compound	space group	case	functional	remark	absorption onset (α = 1 μm⁻¹) [eV]
Rb$_2$Ni$_3$Se$_4$	Fddd, orthorhombic	gap: G0W0, wavelength: 589, thickness: 500	r2SCAN+rVV10 with independent particles and G0W0's gap, where absorption reaches 1 per μm	by direct transitions alone, 0.32 eV above the indirect gap	1.60